Calculated properties

Q: What does transition-state theory on HSE06-D3(BJ)//r2SCAN+rVV10 with a ωB97M-V cluster correction give for the reaction O-Pd(acac)* + HCOOH → O-Pd(O2CH)* + Hacac (co-reactant's ligand exchange; following O-H* + Pd(acac)2 → O-Pd(acac)* + Hacac; the grafted Pd is bonded to one O and one OH of the surface) on α-cristobalite SiO2(101) with 4.9 single silanols per nm² (1.63 nm² cell) (remark: r2SCAN+rVV10 missed its lab check on barriers; the products lie above the transition state)?
A: The decadic logarithm of the rate of passage over the barrier (s⁻¹ per empty site) starting from gas at 1 Torr and 100 °C is -5.3, the decadic logarithm of the rate of passage over the barrier (s⁻¹ per empty site) starting from gas at 1 Torr and 200 °C is -4.0, the decadic logarithm of the rate of passage over the barrier (s⁻¹ per empty site) starting from gas at 1 Torr and 300 °C is -3.1, the decadic logarithm of the rate of passage over the barrier (s⁻¹ per empty site) starting from gas at 1 Torr and 400 °C is -2.5, the base-10 log of the elementary-step rate constant, in s⁻¹, from the adsorbed initial state at 100 °C is -4.3 and the base-10 log of the elementary-step rate constant, in s⁻¹, from the adsorbed initial state at 200 °C is -0.7.